## S adsorbed on clean Ru(10-10), coverage 6.5 nm⁻², cell area 0.92 nm²
r²SCAN+rVV10 results
remark: from a provisional projection; r2SCAN+rVV10's magnetism here may be an artefact
average ICOHP of the S-Ru bonds for added S coordinated to 3 Ru: -3.19 eV
average covalent bond order ICOBI between S and Ru for newly added S bonded to 3 Ru: 0.55

## O vacancy with added F near the amorphous HfO₂/amorphous SiO₂ interface (model 2), within non-crystalline HfO₂, 1.0 Å from interface no. 1
HSE06 results
remark: one site in one model; shallow levels aren't counted
charge state stable throughout the band gap of amorphous HfO₂: 1 e

## gas-phase ion-pair formation e⁻ + RhCp(vtms)(CO) → RhCp(vtms)⁻ (rearranged) + CO⁺ + e⁻, vtms: vinyltrimethylsilane
PBE0-D3(BJ)//ωB97X-D3(BJ) results
remark: not checked against measurements
E_th (thermochemical, 0 K): 14.84 eV

## Os₂Al₃ [I4/mmm], substrate-free layer, 2.83 nm thick, parallel to the (001) plane, 20 atomic planes, Al termination top and bottom, bulk-truncated d_12(Al–Os) = 1.26 Å, 300 K, I ∥ [010]
r2SCAN results
remark: not checked against measurements
ballistic electrical conductance per unit width with a rigid -0.2 eV shift of the Fermi level: 25.5 G₀/nm
ballistic electrical conductance per unit width with a rigid -0.1 eV shift of the Fermi level: 21.5 G₀/nm
ballistic electrical conductance per unit width with a rigid +0.1 eV shift of the Fermi level: 17.2 G₀/nm
ballistic electrical conductance per unit width with a rigid +0.2 eV shift of the Fermi level: 15.7 G₀/nm

## a single Fe adatom at an A step (with a square microfacet) of Au(111)
transition-state theory on r²SCAN+rVV10 results
remark: this method missed its lab check on barriers; the adatom is metastable, as it's lower once it enters or rearranges the surface
Γ_hop per path on the terrace at 25 °C: 4.6e+10 s⁻¹
Γ_hop per path on the terrace at 100 °C: 9.8e+10 s⁻¹

## wurtzite AlN (10-10) slab model (space group P63mc, 6 cation layers, no substrate), p(3×2), clean surfaces, 1 Ga on Al sites per 92 Å², dopants one cation layer below the surface
one-shot HSE06 on r²SCAN+rVV10 orbitals and geometries results
remark: not checked against measurements; the k-mesh can miss a band edge
ionization potential (IP) at the face nearest the dopants: 6.45 eV
ionization energy at the surface far from the dopants: 6.44 eV
EA (surface nearest the dopants): 2.50 eV
EA (far face): 2.49 eV
computed energy gap (counting any surface states): 3.95 eV

## GaAs(110) surface carrying 4.4 adsorbed hydrogen atoms per nm², with no adsorbates beforehand, cell area 1.35 nm²
r²SCAN+rVV10 results
average Bader charge, before surface modification, on surface Ga atoms that receive 1 added H: 0.68 e
mean Bader charge of surface Ga bonded to 1 added H, after modification: 0.89 e
mean Ga–As back-bond length before modification, for back bonds that stay intact, surface Ga bonded to 1 of the added H: 2.416 Å
mean bond distance from surface Ga carrying 1 added H to its back-bonded As neighbours, intact bonds, after modification: 2.454 Å

## Os [P63/mmc], dissolved Rh
optB86b-vdW on r²SCAN geometries results
remark: the same calculation in r2SCAN missed its lab check on differences between solutes
equilibrium activation enthalpy of vacancy-assisted diffusion, with its most stable site as the zero of energy: 6.21 eV

## N on O's site with added H near the interface of amorphous SiO2 on amorphous InGaZnO4, 1.3 Å into the amorphous InGaZnO4 from interface 1
r2SCAN results
remark: one site in one model; a metastable level in HSE06; the glass itself may hold the carrier; the passivant doesn't stay bonded at the defect; includes a wider rearrangement of the stack; an unsure charge correction; its depth differs with its charge; the same calculation in HSE06 missed its lab check
(+3/+2) charge transition level above the a-InGaZnO₄ VBM: 0.14 eV

## Ga-Zn-O in the amorphous phase (Ga:Zn at. ratio 1:1), Zn atom (bonded to 4 O; 3.44 Å from the defect) at an O vacancy holding two H (charge +2; as one H on metal and a hydroxyl; the missing O was bonded to 2 Ga and 1 Zn; nearest metals Ga at 1.5 Å, Zn at 2.4 Å, Ga at 2.5 Å, Zn at 3.1 Å and Zn at 3.3 Å)
HSE06 on r²SCAN geometries results
remark: such values missed their lab check; a learned potential made the glass; the sign means little, as η is near 1
⁶⁷Zn quadrupole coupling constant (C_Q): 26.1 MHz

## ordered Hf₀.₅Zr₀.₅O₂ [Pc], yttrium-on-zirconium substitution neighboring an yttrium-on-hafnium substitution, polar orthorhombic phase, alternating Hf/Zr (001) layers, charge state -1, S = 1/2, approximately C1 symmetry
PBEsol on HSE06 geometries results
remark: this charge is never the stable one
total hafnium spin population: -0.02 electrons
total oxygen spin population: 1.03 electrons
total yttrium spin population: 0.00 electrons
total zirconium spin population: -0.01 electrons

## a-Hf₀.₅Zr₀.₅O₂ on a-SiO₂, interstitial H (charge -1; 2.5 Å into the amorphous SiO2 from the interface; nearest its centre are H at 0.0 Å, Si at 1.4 Å and O at 2.3 Å) in a stack
PBEsol on HSE06 geometries results
remark: atoms' shifts narrowly missed their lab check; one small model of the interface
initial-state Si 2p binding energy shift due to the defect, for a single atom 1.4 Å from the defect centre: -0.98 eV
defect-induced O 1s core-level binding energy shift (initial-state approximation, single atom at 2.3 Å from the defect centre, lower-valued of 2 groups there): -1.29 eV
initial-state O 1s core-electron binding energy shift (ΔCEBE) induced by the defect on one atom lying 2.3 Å from its centre, the higher in value of 2 classes at that radius: -0.28 eV
defect-induced O 1s core-level binding energy shift (initial-state approximation, single atom at 2.4 Å from the defect centre, lower-valued of 2 groups there): -0.15 eV
defect-induced O 1s core-level binding energy shift (initial-state approximation, mean of 2 atoms at 2.4 Å from the defect centre, higher-valued of 2 groups there): -0.04 eV
initial-state Si 2p binding energy shift due to the defect, for a single atom 2.6 Å from the defect centre: -0.13 eV

## the gas-phase oxidative addition Rh(Me-amd)(CO)2 + Cl2 → Rh(Me-amd)Cl2(CO)2, Me-amd: N,N'-dimethylacetamidinate
transition-state theory with Eckart tunneling on r²SCAN-D4//ωB97X-D3(BJ) results
remark: the same calculation in ωB97M-V missed its lab check on rates; spin-contaminated; may be far slower at low pressure
log10 of the high-pressure-limit rate constant (cm³ molecule⁻¹ s⁻¹) at 100 °C: -14.7
log10 of the high-pressure-limit rate constant (cm³ molecule⁻¹ s⁻¹) at 200 °C: -14.4
log10 of the high-pressure-limit rate constant (cm³ molecule⁻¹ s⁻¹) at 300 °C: -14.3
log10 of the high-pressure-limit rate constant (cm³ molecule⁻¹ s⁻¹) at 400 °C: -14.1

## bare W(110) surface, reaction O2 → O* + O* (dissociative adsorption), surface supercell of 1.13 nm²
RPBE//r²SCAN+rVV10 results
remark: not checked against measurements
energy of the product relative to the separated reactants: -6.63 eV
reaction energy at the most stable site found, from separated reactants to product: -7.54 eV

## gas-phase dissociative ionization e⁻ + Hf(NMe2)3(OMe) → Hf(NMe2)2(OMe) + NMe2⁺ (rearranged) + 2 e⁻
B2GP-PLYP-D3(BJ)//ωB97X-D3(BJ) results
remark: not checked against measurements
E_th (thermochemical, 0 K): 9.88 eV

## Mg,W-codoped polar orthorhombic Hf₀.₅Zr₀.₅O₂ (Pca2₁) with 3.12% Mg and 3.12% W on the cation sites, zero external stress, one special quasi-random Hf₁₅Zr₁₅MgWO₆₄ cell, domain-wall-free switching with interchange of the spacer and polar layers
r2SCAN results
remark: the same calculation in r2SCAN+rVV10 missed its lab check; another path to the same state is lower; real films switch at far lower fields
forward intrinsic coercive field (maximum-slope estimate from the switching path): 12.2 MV/cm
homogeneous-switching coercive field from the path's steepest slope, backward: 9.7 MV/cm

## α-cristobalite SiO2(101) with 4.9 single silanols per nm², reaction O-AlH2(NEtMe2)* + NH3 → O-AlH(NH2)(NEtMe2)* + H2 (co-reactant's ligand exchange; following O-H* + AlH3(NEtMe2) → O-AlH2(NEtMe2)* + H2; the grafted Al is bonded to one O of the surface), 1.63 nm² cell
r²SCAN+rVV10 results
imaginary wavenumber of the transition state (lower limit): 218 cm⁻¹

## diffusion of the interstitial H in bulk RuAl
PBEsol results
remark: the same calculation in r2SCAN missed its lab check
migration energy: 0.19 eV

## polar orthorhombic (Pca21) HfO2 with Sc on 12.5% of the cation sites and compensating vacancies on 3.12% of the O sites, clamped to the polar phase's (111) plane at 0% biaxial strain, in its own lowest orientation, one quasi-random Hf28Sc4O62 cell
LDA results
remark: not checked against measurements
energy relative to the polar orthorhombic Pca2_1 film: 0.0 meV per formula unit

## germanium (100) surface in the 2×1 reconstruction with one iodine atom at each end of every dimer, etch step (*Ge)2(*GeI)GeI + H2O(g) → (*Ge)2(*GeI)Ge(OH) + HI(g) (H2O replacing I), in-plane cell area of 1.28 nm²
RPBE//r²SCAN+rVV10 results
remark: not checked against measurements
E_ads of the reactant (negative if bound): 0.34 eV
reaction energy from separated reactants to separated products: 0.33 eV
adsorbed product complex energy with respect to the isolated reactants: 0.37 eV
desorption energy of the gas-phase product: -0.04 eV

## As dangling bond (backed by two Ga and one As) with added F near the interface of Al2O3 on As-terminated GaAs(001), 1.2 Å deep in GaAs, measured from interface 2, its As-terminated (001) bottom face adjoining Al₂O₃
r2SCAN results
remark: one site in one model; the site was built around H, so may be tight; a lower structure may be missing; the passivant doesn't stay bonded at the defect; the defect moves or rebonds away from this site; not checked against measurements
binding energy of F relative to an interstitial F 8.9 Å into the GaAs, E_F at the VBM of GaAs (positive = bound): 1.44 eV

## a 2-atom W cluster on monolayer WS2, lowest form found, unreacted with the surface
r²SCAN+rVV10 results
remark: this method missed its lab check; the intact adatom is only metastable; rests on an intact structure that is metastable against reacting with the surface
energy gain per atom on clustering of isolated adatoms (positive if clustering is favorable): 1.43 eV
energy to remove one atom from the cluster as an isolated adatom: 2.86 eV

## non-crystalline In–Ga–Zn oxide with [In]:[Ga]:[Zn] = 2:3:1, O atom (bonded to 2 Ga and 1 Zn; 3.59 Å from the defect) at interstitial H (charge -1; as a hydroxyl; nearest metals In at 2.3 Å, Ga at 2.5 Å, Ga at 2.6 Å, Ga at 2.7 Å and Zn at 3.0 Å)
r2SCAN results
remark: not checked against measurements; a learned potential made the glass; metals trap two of the electrons, and in HSE06 such forms are almost never as stable as charge +1; includes a lasting rearrangement of the glass; without the cell's charged background, about 0.2 eV higher per unit of positive charge; with the core hole its sign may differ
initial-state chemical shift of the O 1s binding energy from its mean in the defect-free film: 0.43 eV
initial-state oxygen 1s core-electron binding energy minus that of the same atom without the defect: 0.15 eV

## Ga-Zn-O in the amorphous phase (Ga:Zn at. ratio 1:5), Zn atom (neighbours O at 1.92, 1.97 and 2.07 Å; H at 1.61 Å; nearest metal Zn at 2.76 Å; 1.61 Å from the defect) at interstitial H (charge -1; as H on metal; nearest metals Zn at 1.6 Å, Zn at 1.7 Å, Zn at 2.7 Å, Zn at 2.9 Å and Zn at 3.0 Å)
LAK ΔSCF on r²SCAN geometries results
remark: not checked against measurements; a learned potential made the glass; usually not the lowest form at this charge; includes a lasting rearrangement of the glass; without the cell's charged background, about 0.2 eV higher per unit of positive charge
Zn 2p chemical shift in binding energy, referenced to the average of all Zn sites in the defect-free film: 0.35 eV

## B interstitial defect near the interface between SiO₂ and the underlying Si₃N₄, 1.1 Å into the amorphous Si3N4 from interface 2, bonded to 1 N + 2 O at charge +3, bonded to 1 N + 1 O + 1 Si at charge -1
r2SCAN results
remark: one site in one model; a metastable level in HSE06; includes a wider rearrangement of the stack; its rebonding leaves an atom further out short of a bond; the defect moves or rebonds away from this site; the same calculation in HSE06 missed its lab check
(+3/+2) charge transition level above the a-Si₃N₄ VBM: 1.07 eV

## In-Ga-O in the amorphous phase (In:Ga at. ratio 1:1), In atom (neighbours O at 2.09, 2.10, 2.14, 2.21 and 2.30 Å; nearest metal Ga at 3.13 Å; 2.06 Å from the defect) at an O vacancy (charge +1; the missing O was bonded to 1 In and 2 Ga; nearest metals Ga at 1.6 Å, In at 2.1 Å, Ga at 2.8 Å, In at 3.4 Å and Ga at 3.5 Å)
r2SCAN results
remark: not checked against measurements; a learned potential made the glass; this method's Ga and In couplings were 30 to 70% too small in two measured radicals; the isotropic part lacks core polarization
a_iso(¹¹⁵In): 862 MHz
¹¹⁵In A-tensor principal value (smallest by absolute value): 822 MHz
principal value of A(¹¹⁵In) with the second-largest magnitude: 827 MHz
¹¹⁵In A-tensor principal value (largest by absolute value): 938 MHz

## interstitial H defect in the near-interface region of a HfO₂/SiO₂/Si₀.₅Ge₀.₅(001) stack with the Si₀.₅Ge₀.₅ strained to match Si, 0.6 Å into the amorphous SiO2 from interface 1, the upper (001) face of Si0.5Ge0.5 against SiO2, bonded to 1 Ge + 1 Si at charge +1, bonded to 1 Si at charge -1
HSE06 results
remark: one site in one model; its rebonding leaves an atom further out short of a bond; its depth differs with its charge; this method missed its lab check
E(+1/0) − E_V, with E_V of Si₀.₅Ge₀.₅: 0.28 eV
E_CBM(Si₀.₅Ge₀.₅) − ε(+1/0): 0.46 eV
(+1/0) charge transition level above the a-SiO₂ VBM: 4.72 eV
energy from the +1/0 transition level up to the amorphous SiO₂ CBM: 2.75 eV
(+1/0) charge transition level above the a-HfO₂ VBM: 3.98 eV
energy from the +1/0 transition level up to the amorphous HfO₂ CBM: 1.57 eV

## aqueous cleavage of the Si-O bond of Si(OH)₃-OSi(CH₃)₃ (a cluster model of a silylated oxide or low-k film) by water (helped by H₃PO₄), plus 3 explicit H2O, etchant conc. 1 M, proceeding associatively
PBE0-D3(BJ)/SMD//B3LYP-D4 results
remark: this method missed its lab check
largest free energy barrier at 25 °C measured from the reactants or any preceding minimum: 81.7 kJ mol⁻¹
log10 of the reaction rate per bond in 1/s from the Eyring equation at 25 °C with 1 M etchant: -1.5

## intermediate of the gas-phase ligand exchange Ti(N(CH3)2)2Cl2 + AlH3 → TiH(N(CH3)2)2Cl + AlH2Cl, on the singlet surface, new bonds made with the old ones still present
r²SCAN-D4//ωB97X-D3(BJ) results
remark: not checked against measurements
enthalpy change from the free reactants at 298 K: -95.9 kJ mol⁻¹

## Rh [Fm-3m], brittle cleavage on a (111) plane containing an interstitial hydrogen layer, 15.99 H atoms/nm² (1 per primitive in-plane cell), charge-neutral supercell, cleavage plane between atomic layers 2.19 Å apart, H in the crystal prior to cleavage
r2SCAN results
q_Bader(H): -0.08 e
minimum H-Rh distance: 1.97 Å
dilation normal to the plane of the sheet: 0.26 Å

## BAs (F-43m) with Si replacing 1.56% of the B atoms (5.7×10²⁰ cm⁻³), neutral dopants in a periodic supercell, undoped r2SCAN lattice parameters, without SOC
LAK on r²SCAN geometries results
remark: not checked against measurements
host-core-aligned shift of the valence band maximum (VBM) with doping: -0.025 eV
VBM spectral weight: 100 %
Si character at the top of the valence band: 0.5 %
E_C(doped) − E_C(undoped) with the host cores aligned: -0.073 eV
unfolded spectral weight of the conduction band minimum: 98 %
Si share of the CB edge: 2.9 %

## In-Zn-O in the amorphous phase (In:Zn at. ratio 5:1), O atom (bonded to 3 In and 1 Zn at 2.06 to 2.25 Å), pristine, quenched model 5
r²SCAN with semicore states results
remark: such values missed their lab check; a learned potential made the glass
C_Q(¹⁷O): -3.64 MHz